{"formula": "Ba₂HgO₃", "sg": "P6̄m2", "xc": "r²SCAN, of the electrons alone", "birefringence Δn": 0.209, "RI": 1.958}